DFT results

Crystal	Symmetry	System	expt.	Method	Result
Cd8Te7Se	F-43m	-	-	r2SCAN+rVV10	density 5.75 g/cm³; energy above competing phases 7 meV/atom; cohesive energy 2.46 eV/atom
Bi3Cu	P-3	-	-	r2SCAN+rVV10	density 9.77 g/cm³; energy above competing phases 95 meV/atom; cohesive energy 2.85 eV/atom; states at Fermi level 0.33 per eV per atom
SnSr3	P63/m	-	-	r²SCAN	density 3.96 g/cm³; energy above competing phases 79 meV/atom; cohesive energy 2.64 eV/atom; states at Fermi level 0.36 per eV per atom
MoSc3N5	P-1	spin-unpolarized	-	r²SCAN	density 4.86 g/cm³; cohesive energy 6.17 eV/atom; states at Fermi level 0.041 per eV per atom
Ca3GeS5	Cmc21	-	-	r²SCAN	density 2.85 g/cm³; cohesive energy 4.45 eV/atom
Fe2NiSiO6	C2/m	-	-	r2SCAN+U	density 4.80 g/cm³; energy above competing phases 25 meV/atom
Be2AlPN4	I-4	-	-	r²SCAN	density 3.26 g/cm³; energy above competing phases 19 meV/atom; cohesive energy 5.49 eV/atom
Pt2Se	R-3m	-	-	r2SCAN+rVV10	density 13.62 g/cm³; energy above competing phases 276 meV/atom; cohesive energy 4.98 eV/atom; states at Fermi level 0.50 per eV per atom
SbS2	C2/m	spin-unpolarized	-	r2SCAN+rVV10	density 4.08 g/cm³; cohesive energy 3.21 eV/atom
V2GaInO6	C2/m	-	-	r2SCAN+U	density 5.57 g/cm³; energy above competing phases 29 meV/atom
FeZn3O4	Pmc21	-	-	r2SCAN+U	density 5.47 g/cm³; energy above competing phases 23 meV/atom
NiBi6Sr5O12Br6	Amm2	-	-	r2SCAN+rVV10	density 6.62 g/cm³; energy above competing phases 31 meV/atom; cohesive energy 4.43 eV/atom
bismuth indate	P21/c	-	-	r2SCAN+rVV10	density 8.56 g/cm³; cohesive energy 4.35 eV/atom
MoFeCsO5	Pnna	-	-	r²SCAN	density 3.47 g/cm³; energy above competing phases 42 meV/atom; cohesive energy 5.18 eV/atom
Fe2CuTlSe2S2	Ccc2	-	-	r²SCAN	density 4.93 g/cm³; energy above competing phases 28 meV/atom; cohesive energy 3.77 eV/atom
CaAg2S2	I41/amd	-	-	r²SCAN	density 4.92 g/cm³; energy above competing phases 49 meV/atom; cohesive energy 3.76 eV/atom
TiGe5	I4/mcm	-	-	r²SCAN	density 6.12 g/cm³; energy above competing phases 265 meV/atom; cohesive energy 3.97 eV/atom; states at Fermi level 0.48 per eV per atom
NbYF6	P63/mmc	-	-	r²SCAN	density 3.14 g/cm³; energy above competing phases 159 meV/atom; cohesive energy 5.62 eV/atom
Cu2TiSeO6	P6322	-	-	r2SCAN+rVV10	density 5.27 g/cm³; energy above competing phases 294 meV/atom; cohesive energy 4.59 eV/atom; states at Fermi level 0.12 per eV per atom
CdZnSn2Sb4	I-4	-	-	r2SCAN+rVV10	density 5.73 g/cm³; energy above competing phases 4 meV/atom; cohesive energy 2.70 eV/atom
α-bismuth ferrite	-	-	density 8.33 g/cm³ (rhombohedral R3c, powder, X-ray density, XRD Rietveld)	r2SCAN+U	density 8.29 g/cm³
Ti2Si	I4/mcm	-	-	r²SCAN	density 4.44 g/cm³; energy above competing phases -1 meV/atom; cohesive energy 5.39 eV/atom; states at Fermi level 0.43 per eV per atom
SrW5Ge3	P-1	-	-	r²SCAN	density 11.63 g/cm³; energy above competing phases 73 meV/atom; states at Fermi level 0.38 per eV per atom
Zn3CrP4	P1	-	-	r2SCAN+rVV10	density 4.76 g/cm³; energy above competing phases 77 meV/atom; cohesive energy 3.15 eV/atom; states at Fermi level 0.10 per eV per atom